La2O3(110) (Ia-3)/ZnSe(110) (F-43m) | r2SCAN+rVV10 | W_sep: 1.21 J m-2 | closest atomic contact across the interface: 1.93 Å | potential step due to the interface dipole: -2.79 eV
Si2CN4(100) (Aea2)/Lu2O3(100) (Ia-3) stack | r2SCAN+rVV10 with HSE06 band edges | valence band discontinuity ΔE_v (positive if higher in the film): 0.672 eV | conduction band discontinuity ΔE_c (positive if higher in the film): 0.725 eV
CsK2YNb2O8 (space group P3m1, no. 156), (11-20)-oriented surface | r2SCAN | surface formation energy: 0.50 J m-2
ZrTi4N (space group C2/c, no. 15) | r2SCAN | magnetic moment per atom: 0.00 Bohr magnetons per atom
V2O5(001) (P21/m)/SbI3(0001) (R-3) | r2SCAN+rVV10 | W_sep: 0.180 J m-2 | closest atomic contact across the interface: 3.11 Å | potential step due to the interface dipole: 1.19 eV
MoTeSe/ZrS2 vdW heterojunction | HSE06 with r2SCAN's spin-orbit shift | theoretical bandgap of the bottom layer: 1.98 eV | theoretical bandgap of the top layer: 1.59 eV
P63mc ZnO(11-20) on Pbam Bi2Al4O9(010) | r2SCAN+rVV10 | W_sep: 0.662 J m-2 | closest atomic contact across the interface: 2.00 Å | potential step due to the interface dipole: 0.718 eV
Co2MnSi(111) (Fm-3m) on top of SrWO4(112) (I41/a) | r2SCAN+rVV10 with HSE06 band edges (remark: this method failed a lab check: a barrier's change between two metals on one substrate) | electron Schottky barrier: 1.19 eV | hole Schottky barrier: 4.76 eV
P21/c ZrO2(11-1) on P2/c InTaO4(11-1) | r2SCAN+rVV10 with HSE06 band edges | valence band discontinuity ΔE_v (positive if higher in the film): 0.717 eV | conduction band discontinuity ΔE_c (positive if higher in the film): 0.559 eV
Fm-3m Pt(111) on R-3m KPrTe2(10-14) | r2SCAN+rVV10 (remark: this method failed a lab check: work of separation) | W_sep: 1.70 J m-2
ZnS(110) (F-43m)/NdN(100) (Fm-3m) | r2SCAN+rVV10 | W_sep: 0.936 J m-2 | closest atomic contact across the interface: 2.01 Å | potential step due to the interface dipole: 1.86 eV
Ni2B(110) (I4/mcm) on top of MgO(100) (Fm-3m) | r2SCAN+rVV10 with HSE06 band edges (remark: this method failed a lab check: a barrier's change between two metals on one substrate) | electron Schottky barrier: 3.19 eV | hole Schottky barrier: 3.51 eV
KF(100) (Fm-3m)/Si3N4(10-10) (P63/m) stack | r2SCAN+rVV10 with HSE06 band edges | valence band discontinuity ΔE_v (positive if higher in the film): -3.81 eV | conduction band discontinuity ΔE_c (positive if higher in the film): -1.20 eV
NaCl(100) (Fm-3m)/MgSe(100) (Fm-3m) stack, fit 2 | r2SCAN+rVV10 with HSE06 band edges | valence band discontinuity ΔE_v (positive if higher in the film): -2.36 eV | conduction band discontinuity ΔE_c (positive if higher in the film): 1.79 eV
Y2SiO5(001) covered by Rh(001) | r2SCAN+rVV10 (remark: this method failed a lab check: a work of adhesion's change between two substrates) | W_sep: 1.34 J m-2 | work of adhesion (lesser of the work of separation and twice the metal surface energy): 1.34 J m-2 | Young's contact angle: 124 deg
SrO-terminated SrTiO3(001) covered by Rh(001) | r2SCAN+rVV10 (remark: this method failed a lab check: a work of adhesion's change between two substrates) | W_sep: 1.22 J m-2 | work of adhesion (lesser of the work of separation and twice the metal surface energy): 1.22 J m-2 | Young's contact angle: 127 deg
P4/nmm LaOCl(001) on C2/m As2Te3(100) | r2SCAN+rVV10 with HSE06 band edges | valence band discontinuity ΔE_v (positive if higher in the film): -2.89 eV | conduction band discontinuity ΔE_c (positive if higher in the film): 2.04 eV
junction between GaAsSb (Sb content 50%) and AlAs on In0.05Ga0.95As(110) | HSE06 + SOC | conduction band discontinuity ΔE_c (positive if higher in the second layer): 0.0524 eV | valence band discontinuity ΔE_v (positive if higher in the first layer): 1.23 eV | theoretical bandgap of the first layer: 0.705 eV | theoretical bandgap of the second layer: 1.99 eV
Ag2MoO4(111) (Fd-3m)/MgAl2Se4(0001) (R-3m) | r2SCAN+rVV10 | W_sep: 0.408 J m-2 | closest atomic contact across the interface: 2.53 Å | potential step due to the interface dipole: 1.67 eV
MgS(100) (Fm-3m)/AlInP2(112) (P-4m2) [zincblende (110)], fit 3 | r2SCAN+rVV10 | W_sep: 0.336 J m-2 | closest atomic contact across the interface: 2.35 Å | potential step due to the interface dipole: -1.08 eV
Hf2ReAl (space group Fm-3m, no. 225), partner: sapphire(0001) | r2SCAN+rVV10 | work of adhesion to sapphire(0001) (r2SCAN+rVV10): 3.67 J m-2 | wetting ratio W_a/W_c on α-Al₂O₃(0001) from r2SCAN with rVV10 dispersion: 0.73
Co3Ni5 (space group P2/m) | r2SCAN | magnetic moment per atom: 1.15 Bohr magnetons per atom
junction between AgNbO3 and CaSnO3 on SrTiO3(001) | a dielectric-dependent hybrid + SOC | valence band discontinuity ΔE_v (positive if higher in the first layer): 1.65 eV | theoretical bandgap of the first layer: 2.18 eV | theoretical bandgap of the second layer: 5.19 eV
LiCl(100) (Fm-3m)/Pd3P2S8(0001) (P-3m1) stack | r2SCAN+rVV10 with HSE06 band edges | valence band discontinuity ΔE_v (positive if higher in the film): -0.868 eV | conduction band discontinuity ΔE_c (positive if higher in the film): 4.50 eV